Simulation summary

| compound | symmetry | method | computed band gap [eV] | lab value |
|---|---|---|---|---|
| Ba3La2Cr2Ti3O15 | Cmmm | HSE06 | 2.88 | - |
| RaSr3Cl8 | I4/mmm | r2SCAN+rVV10 | 5.67 | - |
| hcp palladium | P6_3/mmc | r2SCAN | 0.00 | Pd (phase not stated): band gap = 0 eV (a metal, no gap) |
| BaAlAs2 | Immm | HSE06 | 0.00 | - |
| BaPdSi | P2_13 | HSE06 | 0.00 | - |
| CoNiIr4 | Cmc2_1 | r2SCAN | 0.00 | - |
| Gd2HgPb3 | Cmmm | r2SCAN | 0.00 | - |
| K2Cd2O3 | P2_1/c | HSE06 | 1.93 | - |